Q: What does r²SCAN give for tetragonal Ge$_{2}$Np$_{2}$Sn [#127]?
A: The highest magnetic moment on any atom is 3.74 μB, the μ_0M_s is 0.00 T, the modulus of the electron spin polarization P(E$_{F}$) is 0.0 % and the ferromagnetic stabilization energy relative to the lowest competing magnetic order is -50 meV per magnetic atom.

Q: What does r²SCANh give for Lu2TiWO8 [P2]?
A: The volume is 11.4 Å3/atom.